DFT results

Interstitial H in wurtzite GaN [P63mc] (charge +1, C3v symmetry, local vibrational mode: the highest of 2, mainly a stretch of N-H) was studied in HSE06 at r²SCAN's lattice, where its harmonic vibrational wavenumber equals 3652 cm^-1. A complex of interstitial H and a Si atom occupying a Hf lattice site (H_{i}–Si_{Hf}) in monoclinic HfO2 (charge -1, C1 symmetry, local vibrational mode: the 2nd highest of 6, a bend or wag of H across its bond to Si) was studied in HSE06 at r²SCAN's lattice, where its harmonic vibrational wavenumber equals 979 cm^-1. Within HSE06 at r²SCAN's lattice, a complex of interstitial O and interstitial H (O_{i}–H_{i}) in zinc-blende Si0.5Ge0.5 (an ordered alloy, charge +1, C1 symmetry, local vibrational mode: the 2nd highest of 5 found about its light atoms, a bend or wag of H across its bond to O) (remark: further local modes may be missing) is found to have an ω_harm (64-site cell, 1 k-point) of 1135 cm^-1. Within r²SCAN, a complex of interstitial H and a C atom occupying a S lattice site (H_{i}–C_{S}) in 2H-WS2 (2H polytype, at the measured lattice, charge -1, C3v symmetry, local vibrational mode: the 4th highest of 4, 2-fold degenerate) is found to have a harmonic vibrational wavenumber of 575 cm^-1, a wavenumber ν̃ in the harmonic approximation for ²H on the defect's H site of 524 cm^-1 and a harmonic frequency with ¹³C substituted for ¹²C at the defect C atom of 556 cm^-1. Within r²SCAN+rVV10, the band of the bend of SiH bonded to three Si (4 modes per cell) at the reacting site before the step Cl* + H* → HCl(g) (at two bonded surface atoms (Si-Cl and Ge-H)) on H/Si(110) (H-capped everywhere but the reacting site) (1.3 nm² supercell) is found to have an intensity-weighted band centre (harmonic) of 624 cm^-1 and a harmonic freq. (deuterated, H → D) of 465 cm^-1. Within GGA-PBEsol, the band of the rock of SiH3 bonded to N (the lower in wavenumber of 2 such; one mode per cell) at the reacting site after the step N-H* + SiH3(NiPr2) → N-SiH3* + HNiPr2 on β-Si3N4(0001) with NH2 and NH coverages of 6.0 and 6.0 nm⁻² (1.5 nm² supercell) (remark: such values missed their lab check in r2SCAN+rVV10; the product may have lower forms) is found to have an ω_harm of 711 cm^-1. The band of the bend of SiH bonded to two Ge (the higher in wavenumber of 2 such; one mode per cell) at the reacting site after the step H* + H* → H2(g) (with both atoms from the first of two neighbouring top atoms that aren't dimerised (SiH-H and SiH-H); each site atom also has an outer H) on H-covered Ge(001)-2×1, with its top layer of Si (2.6 nm² supercell) was studied in rev-vdW-DF2 (remark: the product may have lower forms), where its ω_harm equals 606 cm^-1. Within r²SCAN+rVV10, the band of the wag of CH2 bonded to C and Si (mixed with the rock of CH3 bonded to C; one mode per cell) at the reacting site after the step O-H* + Si(nPr)(OMe)3 → O-Si(nPr)(OMe)2* + MeOH on a-SiO2 (4.1 OH/nm²) (1.5 nm² supercell) (remark: such values missed their lab check in r2SCAN+rVV10; one small patch, and a learned potential made the glass; the product may have lower forms) is found to have an ω_harm of 1231 cm^-1. Within ωB97X-D3(BJ), gaseous NbCl3⁻ (quartet, anion of: niobium trichloride) is found to have a harmonic vibrational wavenumber (mode 1 of 6, in increasing order) of 46 cm^-1, a harmonic vibrational wavenumber (mode 2 of 6, in increasing order) of 78 cm^-1, a harmonic vibrational wavenumber (mode 3 of 6, in increasing order) of 78 cm^-1, a harmonic vibrational wavenumber (mode 4 of 6, in increasing order) of 306 cm^-1, a harmonic vibrational wavenumber (mode 5 of 6, in increasing order) of 356 cm^-1 and a harmonic vibrational wavenumber (mode 6 of 6, in increasing order) of 356 cm^-1. Within ωB97X-D3(BJ), gaseous TaCl3 (name: tantalum trichloride) (remark: a ground state's spin is unsure) is found to have a harmonic vibrational wavenumber (mode 1 of 6, in increasing order) of 34 cm^-1, a harmonic vibrational wavenumber (mode 2 of 6, in increasing order) of 85 cm^-1, a harmonic vibrational wavenumber (mode 3 of 6, in increasing order) of 91 cm^-1, a harmonic vibrational wavenumber (mode 4 of 6, in increasing order) of 390 cm^-1, a harmonic vibrational wavenumber (mode 5 of 6, in increasing order) of 390 cm^-1 and a harmonic vibrational wavenumber (mode 6 of 6, in increasing order) of 427 cm^-1. A complex of a vacant In site and a N atom occupying an O lattice site (Va_{In}–N_{O}) in bixbyite In2O3 (charge +2, C1 symmetry, local vibrational mode: the 2nd highest of 3 found about its light atoms, an asymmetric O-N-O stretch) was studied in RPBE at r²SCAN's lattice (remark: its lab check passed, but had no case like this; the defect has a further local mode, which wasn't calculated), where its harmonic vibrational wavenumber equals 1159 cm^-1. Within r²SCAN+rVV10, the band of the rock of CH3 bonded to N (the 3rd highest in wavenumber of 3 such; 2 modes per cell) at the reacting site after the step SiMe3(NMe2) → SiMe3* + NMe2* on bare (0001) surface of α-Al2O3 (1.4 nm² supercell) (remark: such values missed their lab check in r2SCAN+rVV10; the product may have lower forms) is found to have an intensity-weighted band centre (harmonic) of 1094 cm^-1 and a harmonic freq. (deuterated, H → D) of 840 cm^-1. Interstitial O in monoclinic ZrO2 [P21/c] (charge +2, C1 symmetry, local vibrational mode: the only one) was studied in HSE06 at r²SCAN's lattice (remark: its lab check passed, but had no case like this; may lie within the host's longitudinal optical band), where its harmonic vibrational wavenumber equals 954 cm^-1. Within PBEsol at r²SCAN's lattice, a complex of interstitial H and an Y atom occupying a Sn lattice site (H_{i}–Y_{Sn}) in romarchite (SnO) (charge 0, C4v symmetry, local vibrational mode: the 2nd highest of 2, a bend or wag of H across its bond to Y, 2-fold degenerate) is found to have a harmonic vibrational wavenumber of 585 cm^-1. Within PBEsol at r²SCAN's lattice, interstitial H (H_{i}) in cubic Sc2O3 (charge +1, C1 symmetry, local vibrational mode: the 3rd highest of 3, a bend or wag of H across its bond to O) is found to have a harmonic vibrational wavenumber of 903 cm^-1. Within r²SCAN+rVV10, the band of the bend of OH bonded to Mo and Zn (the higher in wavenumber of 2 such; one mode per cell) at the reacting site after the step O-H* + MoO2Cl2 → O-MoO2Cl* + HCl on hydroxylated wurtzite ZnO(0001) (5.6 bridging OH/nm²) (1.1 nm² supercell) (remark: such values missed their lab check in r2SCAN+rVV10; the slab has an unscreened polarization field; the product may have lower forms) is found to have an ω_harm of 894 cm^-1 and a harmonic freq. (deuterated, H → D) of 669 cm^-1.